C14 HfFe2 (P63/mmc): theory against experiment

Lattice constant a: calculated: GGA-PBEsol 4.854 Å; r²SCAN 4.983 Å; GGA-PBE 4.939 Å | experiment: 4.978 Å (MgZn2 type (C14))
Lattice constant c: calculated: GGA-PBE 8.021 Å; r²SCAN 8.103 Å; GGA-PBEsol 7.913 Å | experiment: 8.137 Å (MgZn2 type (C14))